Simulation summary

| formula | system | theory | remark | result |
|---|---|---|---|---|
| ZrO2(-111) (monoclinic, hydroxylated, bridging OH at 4.5 nm⁻²) | Si atom (bonded to 3 H and N; one of 2 alike) of intact adsorbed trisilylamine, coverage 0.75 per nm² | r2SCAN+rVV10 | - | distance from Si to its nearest bonded H neighbour 1.48 Å; largest bonded Si–H distance 1.49 Å; silicon–nitrogen bond length 1.75 Å; height relative to the topmost heavy atom of the surface before adsorption 1.7 Å |
| clean (001) face of TiSi2 in the C54 structure | Si atom (bonded to 2 H and 2 N, and to Si and 2 Ti of the surface) of intact adsorbed SiH2(NHtBu)2, coverage 0.64 per nm² | r2SCAN+rVV10 | the thin slab distorts; the surface is metastable, as it has a lower form; at best metastable, as a reacted form is lower | distance from Si to its nearest bonded H neighbour 1.65 Å; largest bonded Si–H distance 1.66 Å; distance from Si to its nearest bonded N neighbour 1.74 Å; largest bonded Si–N distance 1.84 Å; Si–Si bond length to the surface 2.39 Å; shortest Si–Ti bond length to the surface 2.87 Å |